With r2SCAN for the defects, against the other code's G0W0 band edges, we obtain for CsIr(SO4)2 [C2/m] a Fermi-level limit for hole doping measured upward from the one-shot GW valence band top of -1.12 eV.

Calculations on ScIn7O12 [C2/c] with r2SCAN for the defects, against the other code's G0W0 band edges yield a Fermi-level limit for hole doping measured upward from the one-shot GW valence band top of 1.32 eV and a depth of the n-type pinning level below the G₀W₀ quasiparticle CBM of -1.65 eV.

With r2SCAN for the defects, against the other code's G0W0 band edges, we obtain for the magnesium cadmium platinum oxide MgCdPtO4 [P1] a Fermi-level limit for hole doping measured upward from the one-shot GW valence band top of 1.25 eV and a depth of the n-type pinning level below the G₀W₀ quasiparticle CBM of 0.99 eV.

With r2SCAN+rVV10 for the defects, against the other code's G0W0 band edges, we obtain for GeSi2O6 [P42/mnm] a Fermi-level limit for hole doping measured upward from the one-shot GW valence band top of 0.89 eV and a depth of the n-type pinning level below the G₀W₀ quasiparticle CBM of 1.67 eV.

With r2SCAN for the defects, against the other code's G0W0 band edges, we obtain for the cadmium aluminum oxide Cd2Al2O5 [Cc] a Fermi-level limit for hole doping measured upward from the one-shot GW valence band top of 1.28 eV and a depth of the n-type pinning level below the G₀W₀ quasiparticle CBM of -0.29 eV.

With r2SCAN for the defects, against the other code's G0W0 band edges, we obtain for KBiO3 (potassium bismuthate) [R-3] a Fermi-level limit for hole doping measured upward from the one-shot GW valence band top of 2.18 eV and a depth of the n-type pinning level below the G₀W₀ quasiparticle CBM of -1.33 eV.

Calculations on CdSb2O6 [P321] with r2SCAN for the defects, against the other code's G0W0 band edges yield a Fermi-level limit for hole doping measured upward from the one-shot GW valence band top of 2.22 eV and a depth of the n-type pinning level below the G₀W₀ quasiparticle CBM of -1.45 eV.

Calculations on the gold scandium oxide AuScO2 [R-3m] with r2SCAN for the defects, against the other code's G0W0 band edges yield a Fermi-level limit for hole doping measured upward from the one-shot GW valence band top of -0.97 eV and a depth of the n-type pinning level below the G₀W₀ quasiparticle CBM of 2.00 eV.

Calculations on Sr3SiO [Pnma] with r2SCAN+rVV10 for the defects, against the other code's G0W0 band edges yield a Fermi-level limit for hole doping measured upward from the one-shot GW valence band top of -0.17 eV.

With r2SCAN for the defects, against the other code's G0W0 band edges, we obtain for Pr2MgPdO6 [P21/c] a Fermi-level limit for hole doping measured upward from the one-shot GW valence band top of 0.90 eV and a depth of the n-type pinning level below the G₀W₀ quasiparticle CBM of 1.29 eV.

With r2SCAN+rVV10 for the defects, against the other code's G0W0 band edges, we obtain for CaO2 (calcium peroxide) [I4/mcm] a Fermi-level limit for hole doping measured upward from the one-shot GW valence band top of -0.52 eV and a depth of the n-type pinning level below the G₀W₀ quasiparticle CBM of 4.00 eV.

Calculations on rock-salt barium oxide with r2SCAN+rVV10 for the defects, against the other code's G0W0 band edges yield a Fermi-level limit for hole doping measured upward from the one-shot GW valence band top of 0.59 eV and a depth of the n-type pinning level below the G₀W₀ quasiparticle CBM of -0.80 eV.